Calculated properties

PdAg4Cd2In intermetallic (R-3m, rhombohedral) (at 3 GPa) was studied in DFT (PBE), where its average volume per atom equals 18.3 A^3/atom.